Q: What does LDA give for Au3AgO4 (P-1, no. 2) (P-1-ordered, unlike-pair fraction 43%) (remark: doubtful: it includes the strain energy of another functional's geometry)?
A: The total energy with respect to the P-1 configuration with 46% unlike-atom pairs is -8.679 meV atom⁻¹.